First-principles data

r²SCAN run on BaO3Re (space group P6_3/mmc, No. 194) finished: calculated Eg = 1.17 eV
r2SCAN+U run on CsHMnO10P3 (space group C2, No. 5) finished: calculated Eg = 1.21 eV
PBE run on SrAgBi (space group P63mc) finished: enthalpy of formation = -0.62 eV/atom
r²SCAN run on Co2GeLuSi (space group P4/nmm, No. 129) finished: enthalpy of formation = -0.62 eV/atom